Calculated properties

crystal & symmetry & theory & remark & incompressibility [GPa] \\
\hline
NbW$_{4}$CN$_{4}$ & P3m1 & GGA-PBEsol & - & 388 \\
Zn$_{5}$HgTe$_{6}$ & P31m & Stillinger-Weber (force field) & - & 51 \\
Cd3Hg3S2Se4 & P1 & PET-OMAD-S (machine-learned potential) & - & 53 \\
ordered Hf$_{0.5}$Zr$_{0.5}$Au & P4mm & PET-OMat-S (machine-learned potential) & - & 133 \\
CsClF$_{6}$ & R-3 & SevenNet-l3i5 (machine-learned potential) & - & 12 \\
CaLa4Te5 & I4/mmm & PET-MAD-S 1.6 (machine-learned potential) & - & 53 \\
SrCa$_{3}$Zn$_{4}$O$_{8}$ & Pm & rigid-ion Morse (force field) & - & 83 \\
BiPS & Pnma & MACE-MPA-0 (machine-learned potential) & doubtful: it relaxed to a cell whose proportions differ from the given one's by over 8% & 30 \\
Y$_{2}$Sc$_{2}$Ge$_{2}$N & I4/mmm & PET-OMAD-S (machine-learned potential) & - & 92 \\
Ag$_{3}$Cu$_{4}$ & Cm & PET-OMAD-S (machine-learned potential) & - & 134 \\
Co$_{2}$Zr$_{3}$Si$_{4}$ & C2/m & GGA-PBEsol & - & 171 \\
In4Al5GaAs8Bi2 & C2 & PET-OMat-S (machine-learned potential) & - & 51 \\
RhSbS$_{3}$ & P2$_{1}$/m & rVV10 & - & 43 \\
aluminium monoselenide & R-3m & r²SCAN+D3(BJ) & - & 31 \\
Sr$_{3}$Pd$_{4}$Bi$_{2}$Sb$_{2}$ & P-3m1 & SevenNet-l3i5 (machine-learned potential) & - & 55 \\
In$_{2}$Al$_{3}$GaP$_{4}$As$_{2}$ & C2 & PET-OMAD-S (machine-learned potential) & - & 71 \\